Computed values

formula, space group, theory, remark, mixing energy relative to Ca3NBi and Sr3NBi in the Pm-3m structure [meV/atom]
tetragonal ordered Sr2.5Ca0.5NBi, No. 139, LDA (VWN), doubtful: it includes the strain energy of another functional's geometry, 8.225